Computed values

Formula; Case; Functional; e²qQ/h of ²⁷Al [MHz]; Voronoi spin population of the atom [electrons]
Al1 N1; Be at the Al position, charge 0, spin 1/2, about C3v symmetry, nucleus: Al with 4 N at 1.87 to 1.90 Å, 1.89 Å from the atom with the most spin, mean of 3 alike; PBEsol on HSE06 geometries; 4.72; 0.000
corundum (Al2O3); Bi at the Al position, charge -1, spin 1/2, about C3 symmetry, nucleus: Al with 6 O at 1.88 to 1.99 Å, 3.2 Å from the atom with the most spin; DD-PBE0 on HSE06 geometries; 2.31; 0.029